DFT results

## tetragonal UAsS (100) surface (P4/nmm), 3.8 Å thick layer
GGA-PBEsol results
mean distance to the nearest neighbour: 2.690 Å
distance between the film's outermost nuclei: 2.523 Å
shortest distance between two atoms: 2.659 Å